First-principles data

monoclinic Mg3MoN4(100) surface (C2/m, #12), film 9.0 angstroms in thickness; r2SCAN+D3(BJ); electron affinity (EA) 2.41 eV